Computed values

Task: estimate the r²SCAN, on the structure from HSEsol, of the electrons alone, at long wavelengths result for MgIn2SnAs4 in I-42m.
Answer: n (r²SCAN) 3.270 and r2SCAN birefringence 0.053

Task: estimate the r²SCAN, on the structure from r²SCANh, of the electrons alone, at long wavelengths result for wakefieldite (VYO4).
Answer: n (r²SCAN) 1.988 and r2SCAN birefringence 0.188
Experimentally, VYO4 (I41/amd) has a refractive index of 2.1 (tetragonal, single crystal, average index) and a size of the birefringence of 0.2268 (single crystal, at 589 nm, positive uniaxial).

Q: What does r²SCAN, on the structure from HSE06, of the electrons alone, at long wavelengths give for T2-Al2MgC2 in P-3m1, trigonal?
A: The n (r²SCAN) is 2.695 and the r2SCAN birefringence is 0.189.

Q: What does r²SCAN, on the structure from HSE06, of the electrons alone, at long wavelengths give for tetragonal Ga2GeSe in I-42d, tetragonal?
A: The n (r²SCAN) is 3.536 and the r2SCAN birefringence is 0.102.

Task: estimate the r²SCAN, on the structure from r²SCAN, of the electrons alone, at long wavelengths result for LiBeSb in P63mc.
Answer: n (r²SCAN) 3.425 and r2SCAN birefringence 0.123

Task: estimate the r²SCAN, on the structure from r²SCANh, of the electrons alone, at long wavelengths result for orthorhombic ZnTbTlTe3 in Cmcm, orthorhombic.
Answer: n (r²SCAN) 2.914 and r2SCAN birefringence 0.236

Q: What does r²SCAN, on the structure from r²SCANh, of the electrons alone, at long wavelengths give for zircon-type VLuO4 in I41/amd, tetragonal?
A: The n (r²SCAN) is 2.029 and the r2SCAN birefringence is 0.179.